First-principles data

[r2SCAN+D3(BJ)-ATM] orthorhombic BiNO4 (Aem2, #39), 2D sheet, 1L: cleavage energy E_cl = 0.2 J/m²
[HSE06 hybrid DFT] CsCl-type PtSc, (110) slab, slab thickness = 11.5 Å: workfunction = 3.6 eV
[SCAN0] TaNbO5 (C2), N substituting for O (site 2 of 6), 5% N (remark: doubtful): theoretical largest spacing between adjacent energy levels near the Fermi level = 2.934 eV
[DFT-LDA] monoclinic magnesium cadmium mercury telluride (MgCd5Hg2Te8) (Pm, #6), neutral V_Te (site 5 of 8), 32-atom supercell, elemental reference states: defect formation energy = 0.9 eV
[r2SCAN+SOC] tetragonal intermetallic BaMg2Ag4 (I4/mmm, #139), Cd_Mg, 1/8 substitution: density of states N(E) averaged over approximately E_F ± 0.4 eV = 0.364 states/eV per atom
[HSE06 hybrid DFT] hexagonal silver fluoride (AgF) (P6_3/mmc, #194), Mg_Ag, 1/18 substitution: theoretical largest spacing between adjacent energy levels near the Fermi level = 1.383 eV, theoretical occupied-unoccupied gap = 0.000 eV; vs measured: undoped AgF (Fm-3m): band gap = 2.8 eV
[RS-DDH] orthorhombic magnesium cadmium zinc selenide (Mg2CdZn2Se5) (Imm2, #44), Sb_Se (next to 3 Mg and 1 Zn), x_Sb = 2.86% (remark: doubtful): theoretical largest spacing between adjacent energy levels near the Fermi level = 1.486 eV
[HSE06 hybrid DFT] hexagonal lithium niobium vanadium selenide (Li2NbVSe4) (P-6m2, #187), (11-20) slab, slab thickness = 8.6 Å (remark: doubtful): highest spin magnetic moment among all atomic sites = 1.760 μ_B
[DFT (PBEsol)] monoclinic hafnium titanium nitride (Hf5TiN6) (P2/m, #10), neutral Ti_Hf (site 3 of 3), 24-atom host supercell: density of states N(E) averaged over approximately E_F ± 0.4 eV = 0.341 states/eV per atom
[DFT (PBEsol)] monoclinic Cd3PbSeS3 (Cm, #8): speed of sound (shear waves, polycrystal) = 1.487 km s⁻¹, Debye temperature from elastic wave velocities = 167.9 K, direction-averaged hole mass m_h (harmonic mean) = 0.726 mₑ
[HSE06 hybrid DFT] Hf2Nb3TiC6 (C2/m), (100) surface, 9.5 Å film: workfunction = 3.6 eV
[DFT-LDA] trigonal ordered Hg0.25Zn0.75S (P3m1, #156), (11-20) slab, slab thickness = 5.8 Å: theoretical minimum direct band gap = 2.011 eV